Calculated properties

* LuNiOsSi2 [I-4m2, tetragonal]: DFT (r2SCAN) mean Bader atomic volume of lutetium 13.9 Å^3, mean Bader atomic volume of nickel 13.0 Å^3, mean Bader atomic volume of osmium 22.7 Å^3, mean Bader atomic volume of silicon 13.3 Å^3
* NaNi2AtO6 [R3, rhombohedral]: r²SCAN+U mean Bader atomic volume of sodium 7.5 Å^3, mean Bader atomic volume of nickel 9.1 Å^3, mean Bader atomic volume of astatine 11.9 Å^3, mean Bader atomic volume of oxygen 13.1 Å^3
* C10H10Cl6N2O2U [P-1, triclinic]: r²SCAN+rVV10 mean Bader atomic volume of nitrogen 12.2 Å^3, mean Bader atomic volume of hydrogen 5.2 Å^3, mean Bader atomic volume of uranium 16.1 Å^3, mean Bader atomic volume of carbon 10.2 Å^3, mean Bader atomic volume of oxygen 17.6 Å^3, mean Bader atomic volume of chlorine 31.7 Å^3
* Na2BeO2 (sodium beryllate) [P21/c, monoclinic]: DFT (r2SCAN) mean Bader atomic volume of sodium 8.9 Å^3, mean Bader atomic volume of beryllium 1.5 Å^3, mean Bader atomic volume of oxygen 19.4 Å^3
* Gd2TiO5 [P21/c, monoclinic]: DFT (r2SCAN) mean Bader atomic volume of gadolinium 14.6 Å^3, mean Bader atomic volume of titanium 8.6 Å^3, mean Bader atomic volume of oxygen 15.5 Å^3
* Ti4NbRh3 [P4/mmm]: DFT (r2SCAN) mean Bader atomic volume of titanium 10.2 Å^3, mean Bader atomic volume of niobium 20.4 Å^3, mean Bader atomic volume of rhodium 20.5 Å^3
* Ba2Ru3B5 [C2, monoclinic]: DFT (r2SCAN) mean Bader atomic volume of barium 23.6 Å^3, mean Bader atomic volume of ruthenium 17.6 Å^3, mean Bader atomic volume of boron 10.3 Å^3
* C16H12O2S [P-1, triclinic]: r²SCAN+rVV10 mean Bader atomic volume of carbon 11.0 Å^3, mean Bader atomic volume of hydrogen 6.4 Å^3, mean Bader atomic volume of oxygen 18.1 Å^3, mean Bader atomic volume of sulfur 7.0 Å^3
* Ba7Sc(BO3)6 [R-3, rhombohedral]: DFT (r2SCAN) mean Bader atomic volume of barium 24.2 Å^3, mean Bader atomic volume of scandium 8.4 Å^3, mean Bader atomic volume of boron 1.7 Å^3, mean Bader atomic volume of oxygen 16.3 Å^3
* YScAu4 [P4/mmm]: DFT (r2SCAN) mean Bader atomic volume of yttrium 13.9 Å^3, mean Bader atomic volume of scandium 10.6 Å^3, mean Bader atomic volume of gold 23.3 Å^3
* Ba28In11 [Imm2, orthorhombic]: DFT (r2SCAN) mean Bader atomic volume of barium 38.9 Å^3, mean Bader atomic volume of indium 68.4 Å^3
* BaLaSb2Se6 [P21/c, monoclinic]: r²SCAN+rVV10 mean Bader atomic volume of barium 27.0 Å^3, mean Bader atomic volume of lanthanum 21.2 Å^3, mean Bader atomic volume of antimony 24.2 Å^3, mean Bader atomic volume of selenium 31.2 Å^3